First-principles data

Task: estimate the r²SCAN+rVV10 result for NdSI in R-3m.
Answer: volume 33.7 Å³/atom

Q: What does DFT-r2SCAN give for Pb4Bi in R-3m?
A: The density is 11.01 g/cm³, the energy above competing phases is 48 meV/atom, the cohesive energy is 2.66 eV/atom and the states at Fermi level is 0.52 per eV per atom.